First-principles data

[rev-vdW-DF2 on r2SCAN+rVV10 geometries] vitreous Al2SiO5, reaction Si-O + H2 → Si-H + H-O of one molecule with one Si-O bond, search over bonds of this kind, lowest result (remark: the same calculation in r2SCAN+rVV10 missed its lab check on reaction energies; a learned potential made the glass; the search is unsure in glasses with a metal): ΔEr with respect to the isolated gas molecule and the empty glass host (exothermic if < 0) = 0.61 eV
[r2SCAN meta-GGA] bromellite (beryllium monoxide), complex of Li substituting for Be and B substituting for Be, charge state 0: average Bader charge of 2 O atoms 3.0 Å from the defect center = -1.71 e, Bader charge of one Be atom 3.0 Å from the defect center = 1.72 e, average Bader charge of 3 Be atoms 3.6 Å from the defect center = 1.72 e, Bader charge of one Be atom 4.0 Å from the defect center = 1.72 e
[r2SCAN+rVV10 on rev-vdW-DF2 geometries] clean Ta(110) single-crystal surface, ordered monolayer of the thiol C12H23F3S (R-SH → RS* + ½ H2, R = 12,12,12-trifluorododecyl) (remark: this kind of calculation missed its lab check): optimal packing density among 3.26, 3.72 and 4.35 (lowest energy per molecule) = 3.26 molecules/nm²
[r2SCAN-D4//ωB97X-D3(BJ)] product complex of the gas-phase abstraction Rh(C2H4)2(acac) + O → Rh(CH3C(O)CHC(CH2)O)(C2H4)2 + OH, triplet; acac: acetylacetonate (remark: not checked against measurements): ΔH(298 K) relative to separated reactants = -197.4 kJ mol⁻¹
[optB88-vdW//rev-vdW-DF2] Cl elimination from adsorbed MoCl4 to adsorbed MoCl3 on Si-terminated Mo3Si(110) already carrying 7.4 Cl/nm², slab area 1.35 × 10⁻¹⁴ cm² per cell (remark: the same calculation in rev-vdW-DF2 missed its lab check on clean surfaces' barriers; the layer rearranges into a higher form than its reference, and a lower one may exist): reaction barrier measured from the adsorbed reactant = 0.27 eV, transition-state energy relative to that on the clean surface, both referenced to the gas phase = 2.85 eV
[PBEsol on rescaled r2SCAN geometries] TaC in Fm-3m, interstitial I, I takes a site of C and pushes that atom out, under 1 bar of I2, if no compound forms (remark: not checked against measurements; the small cell strains the interstitial, raising its energy): log₁₀ ceq (dissolved I atoms per host atom, T = 100 °C) = -191.3, log₁₀ ceq (dissolved I atoms per host atom, T = 400 °C) = -108.1, log₁₀ ceq (dissolved I atoms per host atom, T = 800 °C) = -69.5
[B2GP-PLYP-D3(BJ)//ωB97X-D3(BJ)] gas-phase ion-pair formation e⁻ + Ti(tBu)(OMe)3 → Ti(tBu)(OMe)2⁺ + OCH3⁻ + e⁻ (remark: not checked against measurements): 0 K thermochemical threshold energy = 8.92 eV
[RPBE//rev-vdW-DF2] reaction SiH2Cl2* → SiH2Cl* + Cl* on Si-terminated NiSi2(111) precovered with 7.8 CO per nm², slab area 1.15 × 10⁻¹⁴ cm² per cell (remark: the layer has a lower arrangement that the search missed; counts from the reactant's rearranged layer; the top may be too high, as its layer is in a higher form than the reactant's; the layer is metastable): apparent activation barrier, referenced to the gas-phase reactant = 1.04 eV, transition-state energy relative to that on the clean surface, both referenced to the gas phase = 0.00 eV
[r2SCAN+rVV10] InF3(01-12) facet, ligand transfer F* + B(CH3)3 → CH3* + BF(CH3)2, which hands CH3 to a top In atom (originally bonded to 6 F), periodic surface cell, 1.17 nm² in area: length of the newly formed C-In bond in the product = 2.14 Å
[DFT (PBEsol)] Cr at the Ir(111)/TiN(111) coincidence interface with Ti-terminated TiN, solute coverage 1 atom per 1.02 nm², 16:13 coincidence cell, 13.9° rotation, TiN strained 0.8% and 0.8% (remark: not checked against measurements; an idealized interface, with no sites tried inside the TiN): E_seg at the most favorable segregation site, relative to a substitutional site in bulk Ir (negative if bound) = 0.18 eV
[ωB97M-V//r2SCAN+rVV10] β-Ga2O3(010), hydroxylated, terminal OH 5.8 nm⁻², bridging OH 5.8 nm⁻², reaction OH* + EtOH → OEt* + H2O (surface group's replacement), slab model with a 1.37 nm² lateral cell (remark: not checked against measurements; the barrier may be largely the molecule's release from another site): activation energy from the adsorbed state = 0.84 eV, ETS − E(separated reactants) = -0.26 eV, reverse barrier from the adsorbed products = 0.42 eV, ΔE‡_overall, largest rise from any state to a subsequent one, desorption step included = 0.98 eV
[G0W0@ωB97X-D3(BJ)//ωB97X-D3(BJ)] gaseous GeCl3(NEtMe), name: trichloro(ethylmethylamino)germane (remark: not checked against measurements): binding energy of the occupied level numbered 17 from the HOMO, degenerate sets counted once = 20.4 eV, binding energy of the occupied level numbered 18 from the HOMO, degenerate sets counted once = 22.3 eV, binding energy of the occupied level numbered 19 from the HOMO, degenerate sets counted once = 24.4 eV, binding energy of the occupied level numbered 20 from the HOMO, degenerate sets counted once = 25.0 eV, binding energy of the occupied level numbered 21 from the HOMO, degenerate sets counted once = 26.1 eV, binding energy of the occupied level numbered 22 from the HOMO, degenerate sets counted once = 28.4 eV